First-principles data

According to r²SCAN, for the best-conducting or the mean polarisation, Al14GeTa2Zn3 (I4/mmm, no. 139) has a lowest plasmon excitation energy (polarization-averaged or polarized along the best-conducting direction) of 16.80 eV.

At the r²SCAN, for the best-conducting or the mean polarisation level, N26Sc21Zr6 (R-3m, no. 166) shows a lowest plasmon excitation energy (polarization-averaged or polarized along the best-conducting direction) of 1.87 eV.